Simulation summary

At the DFT-HSE06 level, the lanthanum indium sulfide LaInS3 (P21/m, No. 11) shows a calculated minimum direct energy gap of 2.35 eV and a calculated Eg (with SOC) of 2.00 eV.

According to DFT-HSE06, K2Ag2GeBr6 (C2/m, No. 12) has a calculated minimum direct energy gap of 2.77 eV and a calculated Eg (with SOC) of 2.67 eV.

At the DFT-HSE06 level, AgPbBiF6 (P-31c) shows a calculated minimum direct energy gap of 5.04 eV, a calculated Eg (with SOC) of 4.00 eV and a calculated lowest direct energy gap with spin–orbit effects of 4.06 eV.

At the DFT-HSE06 level, the cesium potassium protactinium selenide Cs2KPaSe4 (P2/m, No. 10) shows a calculated minimum direct energy gap of 2.44 eV, a calculated Eg (with SOC) of 1.99 eV and a calculated lowest direct energy gap with spin–orbit effects of 2.23 eV.

At the DFT-HSE06 level, the silver bismuth cadmium fluoride AgBiCdF6 (P-6, No. 174) shows a calculated minimum direct energy gap of 5.14 eV, a calculated Eg (with SOC) of 4.40 eV and a calculated lowest direct energy gap with spin–orbit effects of 4.58 eV.

According to DFT-HSE06, the potassium silver yttrium fluoride KAgY2F8 (Pmmm, No. 47) has a calculated minimum direct energy gap of 5.51 eV, a calculated Eg (with SOC) of 5.37 eV and a calculated lowest direct energy gap with spin–orbit effects of 5.37 eV.

At the DFT-HSE06 level, C12H17ClN2OS (P-1) shows a calculated minimum direct energy gap of 4.51 eV and a calculated Eg (with SOC) of 4.47 eV.

At the DFT-r2SCAN level, CsN3S2O4 (P21/c, No. 14) shows a calculated minimum direct energy gap of 3.10 eV.